crystal & system & theory & remark & infrared intensity (per cell, field normal to the surface) [km/mol] \\
\hline
H-covered Si(001)-2×1 & band of the bend of H bonded to two Si (mixed with the bend of SiH bonded to two Si; the higher in wavenumber of 2 such; one mode per cell) at the reacting site after the step H* + H* → H2(g) (with both atoms from the first of two neighbouring top atoms that aren't dimerised (SiH-H and SiH-H); each site atom also has an outer H), 2.4 nm² cell & rev-vdW-DF2 & not checked against measurements; the product may have lower forms & 0.8 \\
(OH + H)/Ge(100)-(2×1) with one pair on every dimer and all pairs oriented alike along the row & band of the bend of OH bonded to Ge (3 modes per cell) at the reacting site before the step O-H* + Hf(NEtMe)4 → O-Hf(NEtMe)3* + HNEtMe, in-plane cell area of 1.3 nm² & r²SCAN+rVV10 & not checked against measurements; this method's intensities are noisy on Si and Ge, and weak ones by twofold or more & 99 \\